DFT results

[PET-OMat-S (machine-learned potential)] InBP₂ in R3m, no. 160, point defect Sn(In), 1/7 substitution: substitution energy = 0.28 eV
[PET-OMat-S (machine-learned potential)] NaLiGaH₂ in I4mm, no. 107, point defect Zn(Ga), 1/5 substitution: substitution energy = 0.19 eV
[DFT-r2SCAN] ordered Sn₀.₅Ge₀.₅ in P3m1, no. 156, point defect Pb(Ge) (site 1 of 3), 1/12 substitution: substitution energy = 0.46 eV
[DFT-PBE] MgCu2-type ScAl₂, point defect Mg(Sc), 1/8 substitution (remark: doubtful: it includes the strain energy of another functional's geometry): substitution energy = 1.31 eV